Task: estimate the optB88-vdW result for ZnBi2 (space group P-3m1) (+3.6% shear strain between [1-100] and [0001]) (remark: doubtful).
Answer: total energy per atom referenced to zero strain -0.973 meV/atom